Simulation summary

## Ga7As6Sb [Cm], S substituting for As (site 1 of 3), 1 in 12
r2SCAN meta-GGA results
lattice constant a: 7.040 Å
lattice constant b: 28.43 Å
lattice constant c: 4.068 Å
mean distance from the doped site to its 4 nearest neighbours: 2.489 Å
change in volume per atom: 0.666 %

## monoclinic ordered Cd₀.₆Hg₀.₄Se [Cm]
r2SCAN meta-GGA results
lattice constant a: 14.42 Å
lattice constant b: 4.355 Å
lattice constant c: 10.66 Å